DFT results

Q: What does HSE06+D3(BJ)//r2SCAN+rVV10 give for a 2-atom Cu cluster on monolayer MoSe2 (lowest form found, unreacted with the surface) (remark: the same calculation in r2SCAN+rVV10 missed its lab check)?
A: The binding energy per atom against isolated adatoms (positive if bound) is 0.28 eV, the energy to detach one atom as an isolated adatom is 0.57 eV and the binding energy per atom against free atoms (positive if bound) is 1.67 eV.

Task: estimate the scalar-relativistic PBE0 result for an isolated system of one neutral cobalt atom and one neutral tantalum atom (zero of energy at infinitely separated atoms, lowest electronic state obtained) (remark: not checked against measurements).
Answer: interaction energy (0.3 Å apart) 10736.8 eV, interaction energy (0.35 Å apart) 7096.0 eV, interaction energy (0.4 Å apart) 4780.7 eV, interaction energy (0.45 Å apart) 3318.9 eV, interaction energy (0.5 Å apart) 2369.7 eV and interaction energy (0.6 Å apart) 1269.4 eV

Task: estimate the PBE0-D3(BJ)//ωB97X-D3(BJ) result for the product complex of the gas-phase protolysis Ta((CH3)3CN)(N(CH3)2)3 + HCl → Ta((CH3)3CN)(N(CH3)2)2Cl + HN(CH3)2 (calculated as a singlet) (remark: not checked against measurements).
Answer: enthalpy at 298 K relative to the separated reactants -153.9 kJ/mol

Task: estimate the DFT (LDA) result for Zn-doped AlN in the planar-constrained layered hexagonal phase (6.25% cation substitution, compensating vacancies at 2.08% of N sites) (fully relaxed, single Al<sub>45</sub>Zn<sub>3</sub>N<sub>47</sub> SQS) (remark: not checked against measurements).
Answer: lattice constant a 3.290 Å and lattice constant c 4.124 Å

Q: What does DFT-r2SCAN give for Zn/O co-substituted wurtzite Al<sub>0.75</sub>Sc<sub>0.25</sub>N (2.08% of cation sites Zn, 2.08% of anion sites O) (fully relaxed, single Al<sub>35</sub>Sc<sub>12</sub>ZnN<sub>47</sub>O SQS) (remark: the same calculation in r2SCAN+rVV10 missed its lab check)?
A: The optical permittivity perpendicular to c is 4.78 and the optical permittivity along c is 4.97.

Task: estimate the ωB97M-V//ωB97X-D3(BJ) result for the gas-phase dissociative electron attachment e⁻ + SiMe3F → SiMe2F⁻ + CH3 (remark: not checked against measurements).
Answer: thermochemical threshold energy at 0 K 2.90 eV

Task: estimate the PBEsol ΔSCF on r2SCAN+rVV10 geometries result for a surface Mo atom (bonded to 10 Mo, and to N of the adsorbate; 0.1 Å above the adsorbate-free surface's top heavy atom; one of 4 alike) beside reacted Mo(NtBu)2(NMe2)2 (split into C10H24MoN3 (on Mo) and C2H6N (on Mo)) on bare Mo(110) (coverage 0.65 per nm²) (remark: its lab check passed, but had no case like this; other products may be lower).
Answer: core-level Mo 3d5/2 binding energy (from the Fermi level, calibrated to one measured line) 227.79 eV and core-level Mo 3d5/2 binding-energy shift (relative to the substrate's own line) -0.10 eV

Q: What does a collision-limit estimate on CCSD(T)//PBE0-D3(BJ) give for the gas-phase reaction AgCl(PEt3) → AgCl + PEt3 (remark: not checked against measurements)?
A: The log10 of an upper bound on the high-pressure rate constant in s⁻¹ (200 °C) is -3.5, the log10 of an upper bound on the high-pressure rate constant in s⁻¹ (300 °C) is 0.3 and the log10 of an upper bound on the high-pressure rate constant in s⁻¹ (400 °C) is 2.9.